Calculated properties

Ta4FeCu(101) surface [P4/mcc] / r2SCAN / work function Φ 4.23 eV
LuAgSb2(112) surface [P4/nmm] / r2SCAN / work function Φ 4.60 eV
BaPd2PbAs(110) surface [P4/nmm] / r2SCAN / work function Φ 3.32 eV
Zr5NiSn3 [P63/mcm], (10-12) surface, no spin / r2SCAN / work function Φ 4.00 eV
TiTaMo [C2/m], (001) surface / r²SCAN+rVV10 / work function Φ 3.71 eV
RbAl2Ge2(001) surface [I4/mmm] / r2SCAN / work function Φ 1.71 eV
Ni5B2(310) surface [C2/c], without spin polarization / PBEsol / work function Φ 5.18 eV
ScZr2Sb(201) surface [P42/mmc] / r²SCAN+rVV10 / work function Φ 3.76 eV
Ti4Nb3Mo2(01-3) surface [P-1] / r2SCAN / work function Φ 4.52 eV
Ca2MgCu2(010) surface [C2/c] / r2SCAN / work function Φ 3.13 eV
FeGa(20-21) surface [P6/mmm] / r2SCAN / work function Φ 4.28 eV
CaB2C6(001) surface [Cmcm] / r2SCAN / work function Φ 2.43 eV